Simulation summary

compound & space group & system & theory & remark & result & observed \\
\hline
Zr$_3$CrAl$_2$C$_2$ & P3m1 & - & PBEsol & - & density ρ 5.423 g/cm3; mean NN distance 2.357 Å; unit-cell edge length a 3.199 Å; c lattice constant 13.94 Å; mean distance d$_{avg}$ of the 3 nearest atoms from the Zr site 2.257 Å & - \\
Mn$_2$Li$_3$Au$_3$ & Pmmm & - & PBEsol & not the ground state & density ρ 9.960 g/cm3; mean NN distance 2.673 Å; unit-cell edge length a 3.277 Å; lattice parameter b 4.223 Å; c lattice constant 8.693 Å; mean distance d$_{avg}$ of the 12 nearest atoms from the Li site 2.807 Å & - \\
Co$_2$Cu$_2$Ni & P1 & - & PBEsol & - & density ρ 9.378 g/cm3; mean NN distance 2.439 Å & - \\
Mo$_3$SSe$_3$Te$_2$ & Cm & - & rev-vdW-DF2 & - & density ρ 6.800 g/cm3; mean NN distance 2.519 Å; unit-cell edge length a 14.77 Å; lattice parameter b 3.327 Å; c lattice constant 8.839 Å; angle β between the conventional lattice vectors a and c 114.1 degrees & - \\
CuGaOTe & P4/nmm & - & r2SCAN & - & density ρ 6.856 g/cm3; mean NN distance 2.321 Å; unit-cell edge length a 3.686 Å; c lattice constant 9.872 Å; mean distance d$_{avg}$ of the 4 nearest atoms from the Ga site 2.036 Å & - \\
K$_2$Cu$_2$STe & Amm2 & - & HSE06 & - & density ρ 3.126 g/cm3; mean NN distance 2.603 Å; unit-cell edge length a 5.091 Å; lattice parameter b 5.042 Å; c lattice constant 15.11 Å; mean distance d$_{avg}$ of the 9 nearest atoms from the K site 3.587 Å & - \\
TaAu$_2$ & Cmmm & - & r2SCAN & - & density ρ 18.07 g/cm3; mean NN distance 2.856 Å; unit-cell edge length a 4.066 Å; lattice parameter b 12.53 Å; c lattice constant 4.148 Å; mean distance d$_{avg}$ of the 12 nearest atoms from the Au site 2.928 Å & - \\
Ba$_2$Pt$_2$Au$_2$BiAsP$_2$ & P4mm & - & r2SCAN & - & density ρ 10.44 g/cm3; mean NN distance 2.755 Å; unit-cell edge length a 4.568 Å; c lattice constant 10.71 Å; mean distance d$_{avg}$ of the 4 nearest atoms from the P site 2.463 Å & - \\
Sr$_2$HgGe & P4/mmm & P4/mmm atomic arrangement with 67% mixed pairs & r2SCAN & - & density ρ 6.296 g/cm3; mean NN distance 3.351 Å; unit-cell edge length a 7.824 Å; c lattice constant 7.729 Å & - \\
Al$_6$AsSb$_5$ & Pmm2 & - & r2SCAN & - & density ρ 4.127 g/cm3; mean NN distance 2.606 Å; unit-cell edge length a 4.315 Å; lattice parameter b 12.96 Å; c lattice constant 6.084 Å; mean distance d$_{avg}$ of the 4 nearest atoms from the Al site 2.642 Å & - \\
GaSbSe2Te & P3m1 & - & r2SCAN+D3(BJ) & - & density ρ 6.119 g/cm3; mean NN distance 2.749 Å; unit-cell edge length a 3.926 Å; c lattice constant 9.695 Å; mean distance d$_{avg}$ of the 6 nearest atoms from the Ga site 2.680 Å & - \\
YIn$_2$AlN$_4$ & C2/m & - & r2SCAN & - & density ρ 6.855 g/cm3; mean NN distance 2.217 Å; unit-cell edge length a 10.70 Å; lattice parameter b 3.258 Å; c lattice constant 5.670 Å; angle β between the conventional lattice vectors a and c 100.1 degrees & - \\
HgZn$_3$S$_2$Te$_2$ & R3m & - & r2SCAN & - & density ρ 5.852 g/cm3; mean NN distance 2.466 Å; unit-cell edge length a 4.134 Å; mean distance d$_{avg}$ of the 4 nearest atoms from the Hg site 2.764 Å & - \\
ZrMo2Se8 & P-3m1 & - & r2SCAN+D3(BJ) & - & density ρ 4.845 g/cm3; mean NN distance 2.325 Å; unit-cell edge length a 7.571 Å; c lattice constant 6.318 Å; avg. 1NN shell distance (Se site) 2.307 Å & - \\
Sn5C & Fmmm & - & r2SCAN & - & density ρ 5.529 g/cm3; mean NN distance 2.499 Å; unit-cell edge length a 4.434 Å; lattice parameter b 10.73 Å; c lattice constant 30.59 Å; avg. 1NN shell distance (Sn site) 2.730 Å & - \\
CsRbLaRuO6 & F-43m & - & r2SCAN & - & density ρ 5.766 g/cm3; mean NN distance 2.177 Å; unit-cell edge length a 8.612 Å; mean distance d$_{avg}$ of the 12 nearest atoms from the Rb site 3.056 Å & - \\
Cd$_3$Hg$_2$Se$_5$ & Imm2 & - & r2SCAN & - & density ρ 6.441 g/cm3; mean NN distance 2.662 Å; unit-cell edge length a 4.361 Å; lattice parameter b 21.76 Å; c lattice constant 6.158 Å; mean distance d$_{avg}$ of the 4 nearest atoms from the Se site 2.667 Å & - \\
Hf$_2$Nb$_2$WC$_5$ & R3m & R3m atomic arrangement with 30% mixed pairs & r2SCAN & - & density ρ 11.37 g/cm3; mean NN distance 2.243 Å; unit-cell edge length a 3.192 Å; c lattice constant 78.13 Å & - \\
Ti2IrAl3 & Cmmm & - & r2SCAN & - & density ρ 6.742 g/cm3; mean NN distance 2.736 Å; unit-cell edge length a 3.896 Å; lattice parameter b 11.96 Å; c lattice constant 3.899 Å; mean distance d$_{avg}$ of the 12 nearest atoms from the Ir site 2.745 Å & - \\
HgIn$_4$Sb$_4$Te & R3m & - & r2SCAN & - & density ρ 5.985 g/cm3; mean NN distance 2.817 Å; unit-cell edge length a 4.642 Å; c lattice constant 56.86 Å; mean distance d$_{avg}$ of the 4 nearest atoms from the Te site 2.883 Å & - \\
Ta$_4$CoNi$_3$Si$_4$ & Pmm2 & - & r2SCAN & - & density ρ 9.894 g/cm3; mean NN distance 2.384 Å; unit-cell edge length a 3.945 Å; lattice parameter b 3.968 Å; c lattice constant 11.48 Å; avg. 1NN shell distance (Ta site) 2.690 Å & - \\
C40 NbSi2 & P6222 & - & r2SCAN & - & density ρ 5.667 g/cm3; mean NN distance 2.576 Å; unit-cell edge length a 4.796 Å; c lattice constant 6.579 Å; closest interatomic contact involving niobium 2.612 Å & density = 5.66 g/cm³ (C40), a = 4.8, c = 6.6 Å (hexagonal) \\
Cs3MoO3H3 & R3 & - & HSE06 & - & density ρ 4.370 g/cm3; mean NN distance 2.166 Å; unit-cell edge length a 6.651 Å; c lattice constant 16.24 Å; avg. 1NN shell distance (H site) 1.847 Å & - \\
Au$_3$VS$_3$Te & R3m & - & PBEsol & - & density ρ 7.245 g/cm3; mean NN distance 2.357 Å; unit-cell edge length a 8.465 Å; c lattice constant 9.591 Å; mean distance d$_{avg}$ of the 6 nearest atoms from the Au site 2.635 Å & - \\